[rev-vdW-DF2] BOC(CF3)(CHC(CF3)(O)) on the (211) surface of iridium (remark: this method missed its lab check): ΔE_f (references: BH3(g), H2O(g), CH4(g), HF(g), H2(g)) = 5.11 eV
[harmonic transition-state theory on rev-vdW-DF2] the reaction MoO2Cl2* → MoO2Cl* + Cl* on Mo(110) precovered with 8.0 Cl per nm², 1.12 nm² cell (remark: this method missed its lab check on clean surfaces' barriers; the layer rearranges into a higher form than its reference, and a lower one may exist; may be too fast, as any rise to the separated fragments isn't counted): base-10 logarithm of the forward reaction rate constant in s⁻¹ at 200 °C = 7.7, base-10 logarithm of the forward reaction rate constant in s⁻¹ at 300 °C = 8.6, base-10 logarithm of the forward reaction rate constant in s⁻¹ at 400 °C = 9.2, common logarithm of the reaction probability per surface collision from the gas phase at 300 °C, layer blocking not included = 0.0
[ωB97X-D3(BJ)] the transition state of the gas-phase reaction Si(OCH3)3(CH2CH2CH3) + C6H5OH → Si(OCH3)2(OC6H5)(CH2CH2CH3) + CH3OH, singlet path; second reactant: a molecular model of a phenolic hydroxyl; surface modeled: an oxidised carbon mask, or a resist: r_Si–O (breaking bond) = 1.82 Å, Mayer bond order of the scissile silicon–oxygen bond = 0.75, r_H–O (breaking bond) = 1.43 Å, Mayer bond order of the scissile hydrogen–oxygen bond = 0.23, incipient Si–O bond distance = 2.02 Å, Mayer bond order (MBO) of the Si–O bond being formed = 0.56
[scalar-relativistic r2SCAN] Ba–Au pair (neutral atoms, isolated), lowest state identified, spin-unrestricted SCF: N_α − N_β at R = 0.4 Å = 3, N_α − N_β at R = 0.45 Å = 3, N_α − N_β at R = 0.5 Å = 1, N_α − N_β at R = 0.6 Å = 3, N_α − N_β at R = 0.7 Å = 3, N_α − N_β at R = 0.8 Å = 5
[r2SCAN] Zn,O-codoped wurtzite Al0.67Sc0.33N with 4.17% of the cation sites occupied by Zn and 4.17% of the anion sites by O, zero pressure, one Al30Sc16Zn2N46O2 SQS: c-axis longitudinal acoustic velocity with piezoelectric stiffening = 8.54 km s⁻¹
[transition-state theory on optB88-vdW//r2SCAN+rVV10] bare W(110), reaction HfCl4 → HfCl3* + Cl* at a full inhibitor layer of butanal (bound by butanal → C4H7O* + ½ H2; 4.0 per nm²), less one molecule per cell,, 1.48 nm² cell, gas at 10 Pa (remark: not checked against measurements; the product can fall back, so it assumes a further step that takes 1 s; with estimated vibrations): log10 of the net turnover frequency in s⁻¹ at 150 °C, neglecting competing reactions = 2.6, log10 of the net turnover frequency in s⁻¹ at 250 °C, neglecting competing reactions = 2.2, log10 of the net turnover frequency in s⁻¹ at 350 °C, neglecting competing reactions = 1.9
[PBEsol] Hf0.5Zr0.5O2:Sc (Pca2₁, 12.5% cation-site substitution, 3.12% of O sites vacant for charge balance), (001) film with ε_xx = ε_yy = -2% in the film plane, one quasirandom Hf14Zr14Sc4O62 supercell, monodomain, index 1 for the long axis, index 3 for the polarization direction relative to fluorite (remark: not checked against measurements; the polar phase is strongly distorted): elastic tensor component C44 = 62 GPa, elastic tensor component C55 = 58 GPa, elastic tensor component C66 = 100 GPa
[r2SCAN on r2SCAN+rVV10 geometries] Sn substituting for Al at the 180° domain wall on (11-20) in wurtzite AlN, armchair-type IDB, defect with net charge +1e, defect coverage of one per 107 Å², planar wall displacement (remark: not checked against measurements; uncorrected for its images' field, which can attract the wall): activation energy for the domain wall to step through the defect (easier direction) = 1.931 eV, barrier to the wall stepping through the defect in the less favorable direction = 1.931 eV, maximum cumulative energy rise as the domain wall passes the defect, easier direction = 2.174 eV, overall migration barrier of the domain wall past the defect in the harder direction = 2.174 eV
[B2GP-PLYP-D3(BJ)//ωB97X-D3(BJ)] the gas-phase dissociative ionization e⁻ + MoCl3(OEt) → MoCl2(OEt) + Cl⁺ + 2 e⁻ (remark: not checked against measurements): thermodynamic energy threshold E_thr at 0 K = 16.35 eV
[optB88-vdW//rev-vdW-DF2] CH2C(C)O adsorbed on the Rh (111) facet (remark: the same calculation in rev-vdW-DF2 missed its lab check): ΔE_f (vs. CH4(g), H2O(g), H2(g)) = 3.81 eV
[TASK on r2SCAN geometries] Zr-doped In2O3 (Ia-3, 6.25% of In sites substituted, 1.9×10²¹ cm⁻³), neutral dopant in a periodic supercell, site coordinated by 6 O, undoped r2SCAN lattice parameters, site symmetry 2, without SOC (remark: not checked against measurements; another form is close in energy, and other methods may prefer it): ratio of doped to pristine band group velocity at the Fermi level, with supercell folding corrected for = 0.95, unfolded-band spectral weight at k_F = 92 %, relative Zr weight in the band's Fermi-surface states = 2.5 %, projected weight of the undoped band on the atom to be replaced, at the Fermi surface = 3.3 %
[transition-state theory on HSE06-D3(BJ)//r2SCAN+rVV10] native copper oxide modeled as Cu2O(100) with 5.6 bridging OH nm⁻², MoCl5 adsorbed on a full inhibitor layer of acetic acid (bound by AcOH + OH* → C2H3O2* + H2O; 5.6 per nm²), simulation cell cross-section 1.43 nm² (remark: not checked against measurements; its electronic state is in doubt; with estimated vibrations): Arrhenius desorption activation energy of the intact molecule at 400 °C = 0.75 eV, common logarithm of k_des in s⁻¹ for the molecularly adsorbed species leaving intact at 250 °C = 9.5, common logarithm of k_des in s⁻¹ for the molecularly adsorbed species leaving intact at 400 °C = 11.1, common logarithm of k_des in s⁻¹ for the molecularly adsorbed species leaving intact at 550 °C = 12.1
[r2SCAN + harmonic transition-state theory] oxygen vacancy (V_O) close to the interface between amorphous SiO2 and amorphous InGaZnO4, 2.2 Å into the amorphous InGaZnO4 from interface 1, total charge 0, reaction: the O vacancy + H2 → 2 H on its cations (remark: one path at one site in one model; may include a change elsewhere in the stack; only H's modes are counted; no tunnelling; not checked against measurements): forward-rate isotope ratio, H over D, at T = 125 °C = 3.4, forward-rate isotope ratio, H over D, at T = 400 °C = 2.5, hydrogen-to-deuterium isotope effect on the backward reaction rate at 125 °C = 1.9, hydrogen-to-deuterium isotope effect on the backward reaction rate at 400 °C = 1.6
[r2SCAN] zinc-blende GeSi, vanadium interstitial, ordered alloy, ground-state structure in each charge state (remark: not checked against measurements): relaxation volume of the defect with charge +2, electron chemical potential at the VBM = 10.4 Å^3, relaxation volume in charge state +2 with the Fermi level at the conduction band minimum = 4.8 Å^3, dE_f/dε_∥ ((001) biaxial strain, tension positive, charge state +2, E_F = E_VBM) = -71 meV/%, rate of change of formation energy with axial tensile strain, stress applied along [110] only, charge +2, electron chemical potential at the valence band maximum = -34 meV/%
[r2SCAN] amorphous In-Ga-Zn oxide (In:Ga:Zn = 2:1:1), O atom (bonded to 1 Ga and 2 Zn; 3.23 Å from the defect) at an O vacancy (charge 0; the missing O was bonded to 1 In, 1 Ga and 1 Zn; nearest metals Ga at 1.5 Å, In at 1.9 Å, Zn at 2.5 Å, Ga at 3.4 Å and Zn at 3.5 Å) (remark: such values missed their lab check; a learned potential made the glass): C_Q(¹⁷O) = 4.30 MHz, EFG tensor asymmetry = 0.63
[r2SCAN+rVV10] Gd_Hf at the 180° domain wall on (100) in polar orthorhombic HfO2 (space group Pca2_1), tetragonal order retained and polar layers in registry across the DW, defect charge -1, site (0.5, 0, 0.5) of the nonpolar reference cell, 1 defect/51 Å² of DW, DW propagation by intra-tetrahedral O displacement (remark: not checked against measurements; depends on the cell's width): domain-wall motion barrier without the defect, for the same wall area = 0.308 eV